Q: What does DFT-HSE06 give for scandium-site ruthenium in cubic Sc2O3 (Ia-3, cubic) (at the 8a Wyckoff position with 6 O nearest neighbours, average distance 2.12 Å) (remark: a charge may not be stable)?
A: The q_min (lowest stable charge state) is -3 e.